CaTi2Ga4 (100) surface (I4/mmm, tetragonal), t_film = 6.8 Å | r2SCAN | mean distance to the nearest neighbour 2.664 Å | distance between the film's outermost nuclei 5.949 Å | shortest distance between two atoms 2.500 Å
BaOsF6 (11-20) surface (R-3m, rhombohedral), t_film = 3.8 Å | HSE06 | mean distance to the nearest neighbour 2.034 Å | distance between the film's outermost nuclei 2.653 Å | shortest distance between two atoms 1.935 Å
Mo2P3As (Cm), (010) surface, 4.7 Å film | r2SCAN | mean distance to the nearest neighbour 2.251 Å | distance between the film's outermost nuclei 3.830 Å | shortest distance between two atoms 2.161 Å
Au5Ag2In3 (C2/c), (001) surface, 5.2 Å film | r2SCAN (remark: doubtful: the cells may differ in a second way, such as a distortion that only some of them made, so their differences needn't come from the stated change) | mean distance to the nearest neighbour 2.729 Å | shortest distance between two atoms 2.657 Å
La2PtAl (11-20) surface (R3m, rhombohedral), t_film = 6.8 Å | r2SCAN | mean distance to the nearest neighbour 2.796 Å | distance between the film's outermost nuclei 4.845 Å | shortest distance between two atoms 2.444 Å
RuRh2NiAl4 (110) surface (P4mm, tetragonal), t_film = 8.4 Å | r2SCAN | mean distance to the nearest neighbour 2.493 Å | distance between the film's outermost nuclei 6.375 Å | shortest distance between two atoms 2.375 Å
Rh2CoSb (I4/mmm), (100) surface, 7.9 Å film | r2SCAN | mean distance to the nearest neighbour 2.643 Å | distance between the film's outermost nuclei 6.278 Å | shortest distance between two atoms 2.624 Å
BeO (110) surface (F-43m, cubic), t_film = 8.1 Å | HSE06 | mean distance to the nearest neighbour 1.585 Å | distance between the film's outermost nuclei 6.651 Å | shortest distance between two atoms 1.523 Å
K5AuI4 (I4/mmm), (110) surface, 13.9 Å film | HSE06 | mean distance to the nearest neighbour 3.492 Å | distance between the film's outermost nuclei 10.79 Å | shortest distance between two atoms 3.390 Å
MnP-type ZrTe (110) surface, t_film = 10.0 Å | r2SCAN | mean distance to the nearest neighbour 2.849 Å | distance between the film's outermost nuclei 10.22 Å | shortest distance between two atoms 2.770 Å
La3Ru2Cu4 (001) surface (C2/m, monoclinic), t_film = 8.0 Å | r2SCAN | mean distance to the nearest neighbour 2.595 Å | distance between the film's outermost nuclei 5.943 Å | shortest distance between two atoms 2.352 Å
KCaClBr2 (Cmcm), (100) surface, 8.4 Å film | HSE06 | mean distance to the nearest neighbour 2.835 Å | distance between the film's outermost nuclei 7.476 Å | shortest distance between two atoms 2.729 Å
Co2TlSe2 (101) surface (I4/mmm, tetragonal), t_film = 7.3 Å | PBEsol | mean distance to the nearest neighbour 2.379 Å | distance between the film's outermost nuclei 5.942 Å | shortest distance between two atoms 2.228 Å
ZrNbN (100) surface (P4/nmm, tetragonal), t_film = 6.6 Å | r2SCAN | mean distance to the nearest neighbour 2.137 Å | distance between the film's outermost nuclei 5.064 Å | shortest distance between two atoms 1.996 Å
WSnS4 (Pmmn, orthorhombic), 2D slab, layer number N = 1 | r2SCAN+rVV10 | mean distance to the nearest neighbour 2.445 Å | height between the outermost atoms 3.112 Å | lattice constant a 3.357 Å | lattice constant b 6.227 Å
FeCo2 (001) surface (C2/m, monoclinic), t_film = 11.9 Å | PBEsol | mean distance to the nearest neighbour 2.351 Å | distance between the film's outermost nuclei 10.93 Å | shortest distance between two atoms 2.281 Å